Calculations on 2H-ZnS with PBEsol, with HSE06's band energies yield a product of the electron mobility and the 3/2 power of the relative DOS effective mass of 39 cm²/Vs and a mobility of electrons along the unique axis c of a uniaxial crystal of 460 cm²/Vs. Calculations on Mg2SnSiP4 [#82] with PBEsol, with HSE06's band energies yield a product of the electron mobility and the 3/2 power of the relative DOS effective mass of 100 cm²/Vs and an electron mobility μe in the [001] direction of 200 cm²/Vs.